Nb, biaxially strained by +1.5% in the (001) plane by GFN1-xTB (tight binding) => strain energy 3.799 meV per atom, half-trace of the in-plane stress tensor (compression negative) 1.894 GPa
Li2CaGeO4 (I-42m), +4.5% biaxial strain in the (001) plane by rigid-ion Morse (force field) => strain energy 25.37 meV per atom, half-trace of the in-plane stress tensor (compression negative) 7.638 GPa
B1 SrS, biaxially strained by +0.75% in the (001) plane by SevenNet-0 (machine-learned potential) => strain energy 1.064 meV per atom, half-trace of the in-plane stress tensor (compression negative) 0.799 GPa
β-cristobalite SiO2 (I-42d, No. 122), biaxially strained by -1.5% in the (001) plane by non-SCC DFTB (tight binding) => strain energy 0.756 meV per atom, half-trace of the in-plane stress tensor (compression negative) -0.574 GPa
T2-MgAl2C2, +2% [11-20] uniaxial strain, lateral dimensions fixed by PET-OMat-S (machine-learned potential) => strain energy 4.404 meV per atom, stress along the uniaxial loading direction (positive for tension) 6.034 GPa
CsCl-type MgAg, biaxially strained by +1.6% in the (110) plane by DFT (r2SCAN) (remark: doubtful) => strain energy 3.809 meV per atom
3C-SiC (F-43m), -2.4% uniaxial strain along [110], other dimensions held by Tersoff (force field) => strain energy 9.625 meV per atom, stress along the uniaxial loading direction (positive for tension) -12.56 GPa
ordered In0.5Ga0.5P (P3m1, No. 156), +2.4% uniaxial strain parallel to [0001] by GFN1-xTB (tight binding) => strain energy 5.395 meV per atom, stress along the uniaxial loading direction (positive for tension) 2.978 GPa